amorphous HfO2 with 6.7 OH per nm², N atom (bonded to 2 H and N, and to Hf of the surface) of intact adsorbed N2H4, coverage 0.84 per nm² | PBEsol ΔSCF on r2SCAN+rVV10 geometries (remark: not checked against measurements; one small patch, and a learned potential made the glass) | ΔBE(N 1s) vs. N bonded to 2 H and N in N2H4(g) -0.14 eV
amorphous SiO2 with 4.1 Si-CH3 per nm², N atom (in a molecule with no bond to the surface; bonded to H and 2 C; donating an H bond to O) of intact adsorbed imidazole, coverage 0.69 per nm² | HSE06 ΔSCF on r2SCAN+rVV10 geometries (remark: not checked against measurements; one small patch, and a learned potential made the glass) | core-level N 1s binding-energy shift (relative to N bonded to H and 2 C in gaseous imidazole) -1.64 eV
beta-silicon nitride, lead dopant on a silicon site, charge -2, atom: N with 2 Si at 1.67 Å and 1 Pb at 2.23 Å, 2.0 Å from the defect | r2SCAN ΔSCF (remark: such values missed their lab check) | nitrogen 1s core-electron binding energy minus its value at the same site in the defect-free lattice -2.56 eV | N 1s core-level binding energy shift relative to the average over N sites in the perfect crystal -2.46 eV | N 1s initial-state CLS vs. the equivalent site in defect-free bulk -2.18 eV | final-state contribution to the N 1s core-level shift relative to the same site in the perfect crystal -0.38 eV
SiO2 film on Si3N4, N atom (bonded to 3 Si at 1.71 to 1.79 Å; 3.1 Å from the defect's centre; 3.9 Å into the amorphous Si3N4 from the interface) at an N vacancy (charge +1; 5.8 Å into the amorphous Si3N4 from the interface) in a stack | PBEsol ΔSCF on HSE06 geometries (remark: atoms' shifts narrowly missed their lab check; one small model of the interface; atoms move off their sites; not converged with the cell's size) | N 1s binding energy shift with respect to the same atom without the defect -0.05 eV | initial-state contribution to the N 1s core-level shift relative to the same atom without the defect -0.04 eV
Ru(0001)-p(2×2)-O (θ = 1/4, hcp sites), N atom (bonded to 2 C and Si) of intact adsorbed SiH3(NiPr2), surface coverage 0.99 nm⁻² | PBEsol ΔSCF on r2SCAN+rVV10 geometries (remark: not checked against measurements; at best metastable, as a reacted form is lower; the hole is probably overscreened in this small cell) | chemical shift of the nitrogen 1s binding energy relative to nitrogen bound to 2 C and Si in SiH3(NiPr2) vapour, after adding the work function that the surface has before adsorption -0.36 eV
AlN(0001) slab with a mixed top termination of 75% Al–NH2 and 25% Al–NH3, surface N atom (bonded to 3 H and Al; donating 3 H bonds to N; level with the surface's top heavy atom; one of 3 alike) | r2SCAN ΔSCF on r2SCAN+rVV10 geometries (remark: its lab check passed, but had no case like this; the slab has an unscreened polarization field; the slab's own field lowers the top's lines by roughly 0.55 eV against the substrate's) | EB(N 1s) − EB(substrate N 1s) 2.69 eV | N 1s XPS shift due to initial-state effects, measured from the substrate's own peak 1.48 eV
bare Si(100), with buckled dimers (p(2×2)), N atom (in C6H16NSi; bonded to 2 C and Si, and to Si of the surface) of reacted SiH3(NiPr2) (split into C6H16NSi (on Si) and H (on Si)), coverage 0.85 per nm² | PBEsol ΔSCF on r2SCAN+rVV10 geometries (remark: not checked against measurements; other products may be lower) | N 1s binding energy shift relative to N bonded to 2 C and Si in gas-phase SiH3(NiPr2) 1.22 eV